Calculated properties

Hf2Cu2PbSiAs2 [P-4m2] | HSE06 | volume: 17.4 Å³ per atom
Hg2NCl [P63/mmc] | HSE06 | volume: 26.6 Å³ per atom
Cu8Ga [I4/mmm], +1% uniaxial strain along [001] | r2SCAN | volume: 11.8 Å³ per atom
ordered Mg0.25Cd0.25Zn0.5O [Pm] | PBEsol | volume: 12.9 Å³ per atom
ZrSPo [Pnma], +3% uniaxial strain parallel to [100] | vdW-DF2 | volume: 32.5 Å³ per atom
FeCo7 [Pmmm] | r2SCAN | volume: 10.9 Å³ per atom
Sc2Ti2BiSb [I4mm] | MACE-MPA-0 (machine-learned potential) | volume: 21.5 Å³ per atom
TiCo8 [I4/mmm], -2.4% uniaxial strain parallel to [001] | PET-OMat-S (machine-learned potential) | volume: 11.2 Å³ per atom
Sr2PdLiAs2 [Amm2] | PBEsol | volume: 23.0 Å³ per atom
Ni8As2P [C2/m] | r2SCAN | volume: 11.4 Å³ per atom
C3Se8 [P-1], at 1 GPa | rev-vdW-DF2 | volume: 21.9 Å³ per atom
BaAs2O6 [C2/c] | SevenNet-0 (machine-learned potential) | volume: 14.8 Å³ per atom